- Cu4Te5Se (Pmmn): r²SCAN calculated band gap 0.00 eV
- CsSc3Ta2W2O16 (P2/c): HSE06 calculated least direct gap 4.97 eV, calculated band gap with spin-orbit coupling 4.93 eV, density 6.71 g/cm³, energy above competing phases 41 meV/atom